According to HSE06 on r2SCAN geometries, an In atom (neighbours O at 2.08, 2.10, 2.14, 2.27 and 2.32 Å; nearest metal In at 3.23 Å; 3.03 Å from the defect) at interstitial H (charge 0; as H on metal; nearest metals Zn at 1.7 Å, In at 2.1 Å, Zn at 2.4 Å, Zn at 2.9 Å and In at 3.0 Å) in a-In-Zn-O (cation ratio In:Zn = 1:1) (remark: a learned potential made the glass; the structure isn't a minimum in HSE06; this form is never the stable one in HSE06) has an atomic s spin population ρ_s in the PAW sphere of -0.002 electrons, an α minus β p-electron population in the atom's PAW sphere of -0.002 electrons and a spin-up minus spin-down d occupation in the atom's PAW sphere of 0.000 electrons.

At the LAK on r2SCAN geometries level, an O atom (neighbours Ga at 1.88 Å (which has 4 O), Ga at 1.89 Å (4 O), Zn at 2.06 Å (3 O), Zn at 2.31 Å (4 O); 3.66 Å from the defect) at an O vacancy holding one H (charge 0; as H on metal; the missing O was bonded to 1 Ga and 3 Zn; nearest metals Ga at 1.6 Å, Zn at 2.0 Å, Zn at 2.1 Å, Zn at 2.8 Å and Ga at 3.2 Å) in a-Ga-Zn-O (cation ratio Ga:Zn = 1:5) (remark: a learned potential made the glass; this form is never the stable one in HSE06) shows an atomic s spin population ρ_s in the PAW sphere of 0.005 electrons and an α minus β p-electron population in the atom's PAW sphere of 0.035 electrons.

At the LAK on r2SCAN geometries level, an In atom (neighbours O at 2.11, 2.12, 2.14 and 2.19 Å; nearest metal Zn at 3.08 Å; 1.71 Å from the defect) with the most spin in its sphere at an O vacancy (charge +1; the missing O was bonded to 4 In; nearest metals In at 1.7 Å, In at 2.2 Å, In at 2.3 Å, In at 2.4 Å and Zn at 3.7 Å) in amorphous mixed oxide of indium, gallium and zinc in the atomic proportions 5:1:6 (remark: a learned potential made the glass; it may ionize in a larger cell; this form is never the stable one in HSE06) shows an atomic s spin population ρ_s in the PAW sphere of 0.083 electrons, an α minus β p-electron population in the atom's PAW sphere of 0.051 electrons and a spin-up minus spin-down d occupation in the atom's PAW sphere of 0.003 electrons.

At the HSE06 on r2SCAN geometries level, a Ga atom (neighbours O at 1.80, 1.83, 1.85 and 1.86 Å; nearest metal In at 2.98 Å; 4.4 Å from the defect) at an O vacancy (charge +1; the missing O was bonded to 2 Ga and 1 Zn; nearest metals Ga at 1.8 Å, Zn at 2.1 Å, Ga at 2.7 Å, Zn at 3.1 Å and Zn at 3.6 Å) in amorphous InGaZnO4 of low density (5.24 g/cm³) (remark: a learned potential made the glass; this form is never the stable one in HSE06) shows an atomic s spin population ρ_s in the PAW sphere of 0.003 electrons, an α minus β p-electron population in the atom's PAW sphere of 0.003 electrons and a spin-up minus spin-down d occupation in the atom's PAW sphere of 0.001 electrons.

According to HSE06 on r2SCAN geometries, an In atom (neighbours O at 2.07, 2.11, 2.21, 2.23 and 2.28 Å; nearest metal Ga at 2.98 Å; 3.61 Å from the defect) at an O vacancy holding one H (charge 0; as H on metal; the missing O was bonded to 1 In and 2 Ga; nearest metals Ga at 1.9 Å, In at 2.6 Å, Ga at 2.7 Å, In at 3.0 Å and In at 3.6 Å) in amorphous mixed oxide of indium, gallium and zinc in the atomic proportions 1:2:1 (remark: a learned potential made the glass; this form is never the stable one in HSE06) has an atomic s spin population ρ_s in the PAW sphere of 0.001 electrons, an α minus β p-electron population in the atom's PAW sphere of 0.000 electrons and a spin-up minus spin-down d occupation in the atom's PAW sphere of 0.001 electrons.

According to HSE06 on r2SCAN geometries, a Ga atom (neighbours O at 1.86, 1.88 and 1.94 Å; nearest metal Zn at 3.17 Å; 1.72 Å from the defect) with the most spin in its sphere at an O vacancy (charge +1; the missing O was bonded to 2 Ga and 2 Zn; nearest metals Ga at 1.7 Å, Zn at 2.4 Å, Zn at 2.7 Å, Ga at 2.9 Å and Zn at 3.3 Å) in a-Ga-Zn-O (cation ratio Ga:Zn = 1:2) (remark: a learned potential made the glass; it may ionize in a larger cell; this form is never the stable one in HSE06) has an atomic s spin population ρ_s in the PAW sphere of 0.193 electrons, an α minus β p-electron population in the atom's PAW sphere of 0.123 electrons and a spin-up minus spin-down d occupation in the atom's PAW sphere of 0.000 electrons.

According to LAK on r2SCAN geometries, a Zn atom (neighbours O at 1.90, 1.90 and 1.90 Å; H at 1.82 Å; nearest metal Zn at 3.02 Å; 1.82 Å from the defect) at interstitial H (charge 0; as H on metal; nearest metals Zn at 1.7 Å, Zn at 1.8 Å, In at 2.9 Å, In at 3.3 Å and In at 3.5 Å) in amorphous mixed oxide of indium, gallium and zinc in the atomic proportions 2:1:2 (remark: a learned potential made the glass; the structure isn't a minimum in HSE06; this form is never the stable one in HSE06) has an atomic s spin population ρ_s in the PAW sphere of -0.005 electrons, an α minus β p-electron population in the atom's PAW sphere of 0.013 electrons and a spin-up minus spin-down d occupation in the atom's PAW sphere of 0.042 electrons.

At the LAK on r2SCAN geometries level, a Ga atom (neighbours O at 1.84, 1.85, 1.90 and 2.00 Å; nearest metal In at 3.03 Å; 1.97 Å from the defect) at an O vacancy (charge +1; the missing O was bonded to 1 In and 2 Ga; nearest metals Ga at 2.0 Å, In at 2.1 Å, Ga at 2.6 Å, Ga at 2.9 Å and In at 3.6 Å) in amorphous In-Ga oxide (In:Ga = 2:1) (remark: a learned potential made the glass; the structure isn't a minimum in HSE06; it may ionize in a larger cell; this form is never the stable one in HSE06) shows an atomic s spin population ρ_s in the PAW sphere of 0.028 electrons, an α minus β p-electron population in the atom's PAW sphere of 0.024 electrons and a spin-up minus spin-down d occupation in the atom's PAW sphere of 0.010 electrons.

According to DFT-r2SCAN, a Zn atom (neighbours O at 1.97, 1.98, 2.01 and 2.02 Å; nearest metal Zn at 2.89 Å; 5.1 Å from the defect) at an O vacancy holding one H (charge 0; as H on metal; the missing O was bonded to 2 Ga and 1 Zn; nearest metals Ga at 1.9 Å, Zn at 2.5 Å, Ga at 2.7 Å, Zn at 3.1 Å and Zn at 3.2 Å) in amorphous mixed oxide of indium, gallium and zinc in the atomic proportions 1:1:2 (remark: a learned potential made the glass; this form is never the stable one in HSE06) has an atomic s spin population ρ_s in the PAW sphere of 0.004 electrons, an α minus β p-electron population in the atom's PAW sphere of 0.003 electrons and a spin-up minus spin-down d occupation in the atom's PAW sphere of 0.002 electrons.

At the HSE06 on r2SCAN geometries level, an In atom (neighbours O at 2.12, 2.12, 2.25, 2.27, 2.30 and 2.31 Å; nearest metal Zn at 3.10 Å; 5.13 Å from the defect) at an O vacancy (charge +1; the missing O was bonded to 1 In, 1 Ga and 1 Zn; nearest metals Ga at 2.0 Å, Zn at 2.2 Å, In at 2.3 Å, In at 2.9 Å and Zn at 3.2 Å) in amorphous mixed oxide of indium, gallium and zinc in the atomic proportions 2:1:3 (remark: a learned potential made the glass; this form is never the stable one in HSE06) shows an atomic s spin population ρ_s in the PAW sphere of 0.004 electrons, an α minus β p-electron population in the atom's PAW sphere of 0.001 electrons and a spin-up minus spin-down d occupation in the atom's PAW sphere of 0.001 electrons.

According to LAK on r2SCAN geometries, a Ga atom (neighbours O at 1.84, 1.89, 1.90 and 1.90 Å; nearest metal Ga at 3.18 Å; 4.49 Å from the defect) at an O vacancy (charge +1; the missing O was bonded to 4 Ga; nearest metals Ga at 1.8 Å, Ga at 2.2 Å, Ga at 2.2 Å, Ga at 2.3 Å and Ga at 3.4 Å) in non-crystalline Ga2O3 (remark: a learned potential made the glass; this form is never the stable one in HSE06) has an atomic s spin population ρ_s in the PAW sphere of 0.002 electrons, an α minus β p-electron population in the atom's PAW sphere of 0.002 electrons and a spin-up minus spin-down d occupation in the atom's PAW sphere of 0.001 electrons.

At the DFT-r2SCAN level, a Ga atom (neighbours O at 1.84, 1.86, 1.88 and 1.91 Å; nearest metal Ga at 3.17 Å; 4.32 Å from the defect) at an O vacancy (charge +1; the missing O was bonded to 2 In and 1 Ga; nearest metals In at 1.9 Å, In at 2.0 Å, Ga at 2.3 Å, Ga at 3.6 Å and Ga at 3.6 Å) in a-In-Ga-O (cation ratio In:Ga = 1:1) (remark: a learned potential made the glass; this form is never the stable one in HSE06) shows an atomic s spin population ρ_s in the PAW sphere of 0.006 electrons, an α minus β p-electron population in the atom's PAW sphere of 0.005 electrons and a spin-up minus spin-down d occupation in the atom's PAW sphere of 0.001 electrons.